Calculated properties

DFT (r2SCAN) predicts that the (001) face of BaLuO6SrTa (No. 82) (against: Si) has an ionization potential (same functional as the slab calculation) of 4.90 eV and an electron affinity (EA) from the exchange-correlation functional used for the slab of 0.73 eV.